DFT results

phonons alone in r²SCAN, at 300 K run on YPd2In [P63/mmc] finished: mean free path of electrons at 300 K in r2SCAN, with any correction for spin-orbit coupling = 7.5 nm, phonon-limited resistivity at 300 K in r2SCAN, with any correction for spin-orbit coupling = 16.23 μΩ cm
HSE06 run on ordered Ba2GeTe2.5Se1.5 [P1, triclinic] finished: calculated least direct gap = 1.46 eV
Boltzmann equation in r²SCAN+rVV10 run on barium calcium phosphide (BaCa2P2) [P-3m1, trigonal] finished: share of the lattice thermal conductivity that is tunnelling between modes at 300 K by the Boltzmann equation in r2SCAN = 2.29 %, ratio of the best direction's lattice thermal conductivity to the worst's at 300 K by the Boltzmann equation in r2SCAN = 1.28, lattice thermal conductivity in its worst direction at 300 K by the Boltzmann equation in r2SCAN = 3.55 W/(m K), mean width of the phonons, as a share of their frequency, at 300 K by the Boltzmann equation in r2SCAN = 1.55 %, mean lattice thermal conductivity in r2SCAN with dispersion forces at 300 K = 4.22 W/(m K)
r2SCAN run on calcium magnesium iridium oxide (Ca2MgIrO6) [P21/c, monoclinic] finished: calculated band gap = 0.5 eV